Computed values

At the PBE0-D3(BJ)/SMD//B3LYP-D4 level, the aqueous cleavage of the Sc-N bond of ScF2(H2O)-NHSc(OH)2(H2O) (a cluster model of ScN) by HF with H3O⁺ (3 further explicit waters, etchant at 1 mol/L, its parts already together, a path on which the metal first binds the new group) (remark: this method missed its lab check; the change with temperature is unreliable; the metal has fewer neighbors than in many solids, so may react far more easily than its film; the metal may hold too few waters; ωB97M-V's barriers on metals are below measured ones; forms with a further bridge, which can be much lower, were left out) shows a log10 of the Eyring rate per bond in s⁻¹ (80 °C, 1 mol/L of preassociated etchant) of 5.6.